Crystal, Symmetry, Functional, Remark, Formation energy from the elements [eV/atom], measured
MnGa₂As₃O₁₂, C2, PBE+U, -, -1.86, -
Mo2CrN3, R32, PBE, doubtful: it includes the strain energy of another functional's geometry, -0.41, -
Pb₂O₃, Cmcm, r2SCAN+rVV10, doubtful: it includes the strain energy of another functional's geometry, -1.24, Pb2O3 (P21/c): formation enthalpy -491.7 kJ/mol (298 K)
SnGeSi14, P-42m, PBE, -, 0.04, -